Simulation summary

## LaHfNbO6 (space group P-31c), biaxially strained by -0.5% in the (0001) plane
SevenNet-l3i5+D3(BJ) (machine-learned potential) results
strain-induced change in total energy: 0.600 meV/atom
⟨σ∥⟩ (tension positive): -1.345 GPa

## ScNiAs (space group F-43m)
r²SCAN results
remark: without LO-TO splitting
highest phonon wavenumber at q = 0 (without LO–TO splitting): 267 1/cm

## Cs2H6GeO6 (space group R-3)
r²SCAN results
C33: 16.06 GPa
C44: 5.83 GPa
Poisson's ratio from the Hill-averaged bulk and shear moduli: 0.353
longitudinal wave velocity of the polycrystalline aggregate: 2.652 km s⁻¹
transverse elastic wave velocity in the polycrystal: 1.263 km s⁻¹
elastic-constant Debye temperature TD: 181.3 K

## TaPd (space group P4/nmm)
PBEsol results
volume: 16.1 Å³ per atom

## Pb4SnS3Se2 (space group Imm2), -3% biaxial strain in the (100) plane
r²SCAN+SOC results
strain-induced change in total energy: 18.24 meV/atom
⟨σ∥⟩ (tension positive): -3.372 GPa

## Cs2MoOF5 (space group I4mm)
BEEF-vdW results
largest atomic spin magnetic moment: 0.884 μB

## Sn4SSe2Te (space group P2/m)
r²SCAN results
formation enthalpy: -0.34 eV per atom

## MnNi5 (space group Cmmm)
MACE-MPA-0 (machine-learned potential) results
volume: 11.3 Å³ per atom